With DFT-PBEsol, we obtain for the (101) surface of defect stannite ZnGa₂S₄ (13.9 Å thick film) a surface energy σ of 0.6 J/m^2.
Calculations on the (100) surface of D022-TiGa₃ (5.7 Å thick film) with PET-OMat-S (machine-learned potential) yield a surface energy σ of 1.3 J/m^2.
With DFT-PBE, we obtain for the (112̄0) surface of delta-WN (8.6 Å thick film) a surface energy σ of 1.7 J/m^2.
Calculations on the (100) surface of Cu2 Ni1 (space group Immm) (6.2 Å thick film) with DFT-PBE (remark: doubtful: it includes the strain energy of another functional's geometry) yield a surface energy σ of 1.8 J/m^2.
With DFT-PBEsol, we obtain for the (10-10) surface of RbZnBr3 (space group P63/mmc) (12.7 Å film) a surface energy σ of 0.1 J/m^2.
With DFT-PBEsol, we obtain for the (010) surface of Nb2 O5 (space group Pmmn) (6.4 Å thick film) a surface energy σ of 0.7 J/m^2.
Calculations on the (110) surface of Cr1 Cu1 In1 Ru1 (space group P4mm) (4.5 Å thick film) with DFT-PBEsol (remark: not the ground state; doubtful: the cells may differ in a second way, such as a distortion that only some of them made, so their differences needn't come from the stated change) yield a surface energy σ of 1.3 J/m^2.
Calculations on the (110) surface of Hf1 Pt1 S2 Se2 (space group Imm2) (10.6 Å thick film) with BLYP (remark: doubtful: it includes the strain energy of another functional's geometry) yield a surface energy σ of 0.3 J/m^2.